Computed values

formula, symmetry, functional, colour parameter L*, CIE 1976 a* coordinate, color parameter b*, CIELAB chroma
MgTiPt₂Bi₂, I4̄2d, r2SCAN meta-GGA, 76, 1, -5, 5
Ag₇ZnAl₄, C2/m, r2SCAN meta-GGA, 85, 0.00, 2, 2
Y₆Mg₅Al, Cmmm, r2SCAN meta-GGA, 78, 1, 0.00, 1
SrAuGa₂Ge, Imm2, r2SCAN meta-GGA, 78, 4, 4, 6